First-principles data

Q: What does HSEsol give for a free-standing 2D crystal of C (remark: doubtful)?
A: The E$_{vac}$ − E$_{F}$ is 4.33 eV.

Q: What does DFT-r2SCAN give for a free-standing 2D crystal of Ca$_{2}$FeO$_{3}$Cl (biaxial in-plane strain ε = +2%)?
A: The E$_{vac}$ − E$_{F}$ is 4.74 eV.